DFT results

Within DFT-HSE06, trigonal Cd2MgSSe2 (P3m1) is found to have an effective mass of electrons of 0.22 m₀.